Computed values

## amorphous InGaZnO₄ with a low mass density of 5.24 g cm⁻³, O atom (neighbours Ga at 1.87 Å (which has 4 O), Zn at 1.89 Å (4 O), In at 2.12 Å (5 O)), defect-free, quenched sample 1, 1 eV broadening, energy scale calibrated to ZnO's measured peak
r2SCAN with a full core hole results
remark: such values missed their lab check; a learned potential made the glass
onset of the O K-edge absorption (where the cross-section reaches 0.25 Mb): 531.82 eV
centroid of the O K-edge absorption (over 528 to 548 eV): 538.63 eV
peak energy of the O K-edge absorption (1st of 3 peaks): 533.6 eV
peak energy of the O K-edge absorption (2nd of 3 peaks): 537.0 eV
peak energy of the O K-edge absorption (3rd of 3 peaks): 545.9 eV